Calculated properties

| formula | case | theory | remark | result |
|---|---|---|---|---|
| gas-phase ligand exchange SiH2F2 + SiH4 → SiH3F + SiH3F | - | transition-state theory with Eckart tunneling on CCSD(T)//ωB97X-D3(BJ) | not checked against measurements | log10 of the rate constant in cm³ molecule⁻¹ s⁻¹ (100 °C, high-pressure limit) -38.2; log10 of the rate constant in cm³ molecule⁻¹ s⁻¹ (200 °C, high-pressure limit) -32.8; log10 of the rate constant in cm³ molecule⁻¹ s⁻¹ (300 °C, high-pressure limit) -29.3; log10 of the rate constant in cm³ molecule⁻¹ s⁻¹ (400 °C, high-pressure limit) -26.8 |
| aqueous equilibrium [Ca(H2O)8]²⁺ + C2H4O7P2⁴⁻ ⇌ [Ca(C2H4O7P2)(H2O)5]²⁻ + 3 H2O | ligand, in any protonation state: 1-hydroxyethane-1,1-diphosphonate | ωB97M-V/SMD//B3LYP-D4 with 12 explicit outer waters | this method missed its lab check; the method's mean absolute error on like measurements is 2.5 log units | log10 of the binding constant at 25 °C 10.1; standard Gibbs energy of reaction at 25 °C -57.5 kJ/mol |
| hafnon (HfSiO4) | V(Si)–P(Si), charge 0, spin 1/2, about C1 symmetry, nucleus: Hf with 8 O at 1.96 to 2.41 Å, 3.18 Å from the atom with the most spin | DD-PBE0 on HSE06 geometries | the isotropic part lacks core polarization | isotropic ¹⁷⁷Hf hyperfine coupling a -5.39 MHz; axial ¹⁷⁷Hf hyperfine coupling b (A∥ = a + 2b) -0.23 MHz |
| single Mg impurity on a lattice site in the uppermost plane of the stepped (211) surface of Rh | - | RPBE on rescaled rev-vdW-DF2 geometries | the same calculation in rev-vdW-DF2 missed its lab check on pure metals | substitution energy (Mg taken from solid Mg, Rh returned to solid Rh) -1.55 eV; segregation energy (from the like site 4.5 Å deep, negative if this site is favored) -0.93 eV |
| As vacancy near where Al2O3 meets the cation-terminated (001) face of In0.5Ga0.5As | 2.0 Å into the In0.5Ga0.5As from interface 1, the upper cation-terminated (001) face of In0.5Ga0.5As against Al2O3, at a site bonded to 2 Ga + 2 In, Fermi level at the VBM of In0.5Ga0.5As, against grey As | r2SCAN | one site in one model; includes a wider rearrangement of the stack; not converged with the cell's size; not checked against measurements | formation energy (charge -3) 4.53 eV |
| shorted capacitor of wurtzite Al0.67Sc0.33N (0001) on Pt(111) and under Ti(0001) | 8 cation planes thick, ordered alloy with zigzag chains of the rarer cation, fcc Pt and hcp Ti strained to fit the film, single domain | LDA on r²SCAN+rVV10 geometries | not checked against measurements; an electrode reconstructed; an interface reacted | difference between the polarities in the two interfaces' mean electron barrier (polarized up minus down) -0.50 eV; energy difference between the polarities (polarized up minus down) 2.35 J/m² |
| Y on Ni's site in amorphous Ni55W45 | mean over sites | r2SCAN | a learned potential made the glass | Bader charge of Y 1.40 e; Bader volume of Y 12.4 Å³; magnetic moment of Y 0 μB; distance from Y to its nearest atom 2.44 Å |
| tin in place of an zirconium atom in amorphous Ni50Zr50 | mean over sites | RPBE on r²SCAN geometries | not checked against measurements; a learned potential made the glass; only 2 sites gave a value; sites were chosen for an easy hop of the host's atom | binding energy to a neighbouring Zr vacancy (positive if they attract) 0.04 eV; barrier to hop into a neighbouring Zr vacancy 0.26 eV |
| the reaction cyclo[C(CH2CH3)(SiCl)CHCHCHCH]* → (EtCp)* + SiCl* on Co/Si-terminated CoSi2(110) | - | harmonic transition-state theory on rev-vdW-DF2 | this method missed its lab check on barriers | log10 of the forward rate constant in s⁻¹ (200 °C) 6.3; log10 of the forward rate constant in s⁻¹ (300 °C) 7.6; log10 of the forward rate constant in s⁻¹ (400 °C) 8.5; log10 of the backward rate constant in s⁻¹ (300 °C, per site at unit coverages) 3.0 |
| the second transition state in the aqueous cleavage of the Si-O bond of SiF3-OZr(OH)3 (a cluster model of a silicate of Zr) by HF2⁻ | 3 further explicit waters, etchant at 1 mol/L, associative path; at this point: H transfer | B3LYP-D4/C-PCM | - | Si-O distance (bond to the leaving group) 1.647 Å; magnitude of the imaginary frequency 105 cm-1 |
| La atom dissolved interstitially in amorphous Na2Si2O5 | mean over cells' lowest sites | r²SCAN+rVV10 on r²SCAN geometries | not checked against measurements; a learned potential made the glass; a charge between them is left out, as it didn't stay on the guest | transition level above valence band (+3/+1) 2.96 eV |
| (101)-oriented α-cristobalite SiO2 with a single-silanol surface concentration of 4.9 × 10¹⁴ cm⁻² | C atom (in C4H10InO3; bonded to 2 H, C and In) of the adsorbed product of the step O-InEt2* + O3 → O-InEt(OOOEt)* (earlier: InEt3 binds at O-H and loses Et as C2H6), coverage 0.61 per nm² | HSE06 ΔSCF on r²SCAN+rVV10 geometries | its lab check passed, but had no case like this; the product may have lower forms | core-level C 1s binding energy (from the vacuum level of the adsorbate-free surface, calibrated to one measured line) 290.03 eV |